DFT results

When Ta on Y's site in Y3BiO6 in R-3 is calculated with the study of a defect (r²SCAN, against HSE06's band edges), the defect's formation energy in mid-gap, under the growth that favours it is 2.74 eV. We ran r2SCAN on Tm4Ir7Ge6 in Im-3m, #229 and found that its density is 14.33 g/cm³, its energy above competing phases is -124 meV/atom and its states at Fermi level is 0.29 per eV per atom.